Simulation summary

With HSE06, we obtain for an As vacancy near the interface of Al2O3 on cation-terminated In0.5Ga0.5As(001) (2.0 Å into the In0.5Ga0.5As from interface 1, the upper cation-terminated (001) face of In0.5Ga0.5As against Al2O3, at a site bonded to 2 Ga + 2 In) (remark: one site in one model; this method missed its lab check) a Fermi-contact term A_iso for In-115, atom of highest spin density, q = 0 of 2314.3 MHz.

With HSE06, we obtain for an O vacancy with added H near the interface of Al2O3 on In-terminated InAs(001) (0.4 Å into the amorphous Al2O3 from interface 1, the upper cation-terminated (001) face of InAs against Al2O3) (remark: one site in one model; this method missed its lab check) a Fermi-contact term A_iso for In-115, atom of highest spin density, q = 0 of 5616.7 MHz.

Calculations on an In vacancy near the In-terminated InAs(001)/HfO2 interface (6.7 Å into the InAs from interface 2, the lower cation-terminated (001) face of InAs against HfO2, at a site bonded to 4 As) with HSE06 (remark: one site in one model; the defect moves or rebonds away from this site; this method missed its lab check) yield a Fermi-contact term A_iso for In-115, atom of highest spin density, q = 0 of 1947.9 MHz.